Within optB88-vdW, FeAuSb4 in P2/m is found to have an electronic density of states near the Fermi level (within about 0.2 eV) of 0.491 states/eV per atom.
Within LDA (VWN), SrIrNiBiSb in P4/nmm is found to have an electronic density of states near the Fermi level (within about 0.2 eV) of 0.732 states/eV per atom.
Within DFT-r2SCAN, TaCoPtAl5 in Pmm2 is found to have an electronic density of states near the Fermi level (within about 0.2 eV) of 0.388 states/eV per atom, a G_VRH of 85.98 GPa, a VRH Young's modulus of 218.3 GPa, a ν (Hill average) of 0.270, a polycrystalline P-wave velocity of 5.763 km/s and a shear sound speed (polycrystalline) of 3.236 km/s.
Within DFT-PBEsol, InGa2 in I4/mmm is found to have an electronic density of states near the Fermi level (within about 0.2 eV) of 0.413 states/eV per atom, an average Fermi velocity of 13.45 10⁵ m/s, an elastic stiffness constant C11 of 50.79 GPa, an elastic stiffness constant C12 of 50.92 GPa, an elastic stiffness constant C13 of 54.29 GPa and an elastic stiffness constant C33 of 56.74 GPa.
Within MS2, Ba2Mg4PbSn3 in P-4m2 is found to have an electronic density of states near the Fermi level (within about 0.2 eV) of 0.198 states/eV per atom.
Within WC, Cr3Al in Pm-3n is found to have an electronic density of states near the Fermi level (within about 0.2 eV) of 0.704 states/eV per atom.
Within DFT-PBEsol, Zr2Si3C2Ge3 in R3m is found to have an electronic density of states near the Fermi level (within about 0.2 eV) of 0.558 states/eV per atom.
MgAg2Zn6 in C2/m was studied in r2SCAN+SOC, where its electronic density of states near the Fermi level (within about 0.2 eV) equals 0.236 states/eV per atom.
SmSnO in P4/nmm was studied in PBEsol+SOC, where its electronic density of states near the Fermi level (within about 0.2 eV) equals 2.772 states/eV per atom, its max. atomic spin moment ms equals 5.138 μB and its largest single-atom μ_orb (magnitude) equals 2.178 μB.
Within LDA+SOC, Ni3Au2Zn3 in P-4m2 (uniaxially strained by +1.5% along [001]) is found to have an electronic density of states near the Fermi level (within about 0.2 eV) of 0.438 states/eV per atom.
Within WC, NbRuCoGa in F-43m is found to have an electronic density of states near the Fermi level (within about 0.2 eV) of 0.549 states/eV per atom, an average Fermi velocity of 2.585 10⁵ m/s, a spin polarisation near the Fermi level of 79.14 % and a max. atomic spin moment ms of 0.834 μB.
Ca8Pd in Fm-3m was studied in mBEEF (remark: doubtful), where its electronic density of states near the Fermi level (within about 0.2 eV) equals 0.782 states/eV per atom.